tetragonal intermetallic Ba₃Hf₃Al₂ [P-4m2, no. 115], under 1.5 GPa pressure | PBEsol | volume: 27 Å³/atom
rock-salt InN [Fm-3m] | PBEsol | density: 8.491 g/cm³ | mean distance to the nearest neighbour: 2.327 Å | lattice constant a: 4.654 Å | mean distance from the N site to its 6 nearest neighbours: 2.327 Å; vs experiment: InN (wurtzite, P63mc): density 6.88 g/cm³ (300 K)
orthorhombic platinum silicide [Pnma, no. 62], +2% biaxial strain parallel to (001), zero out-of-plane strain | PBEsol | computed band gap: 0.0 eV; vs experiment: unstrained PtSi (B31, Pnma): band gap 0 eV (a metal, no gap)
trigonal Ga₃AsSb₂ [P3m1, no. 156] | PET-OMAD-S (machine-learned potential) | volume: 27 Å³/atom